Calculated properties

With HSEsol, we obtain for a nanosheet of SnSb2Te4 (space group R-3m) (2 layers) a calculated energy gap of 0.52 eV.

With r²SCAN, we obtain for neutral V_Mg (site 2 of 2) in ZnCdMg2S4 (space group R3m) (32-atom cell) a net μ_spin per cell of 1.997 Bohr magnetons and a largest atomic spin magnetic moment of 0.286 Bohr magnetons.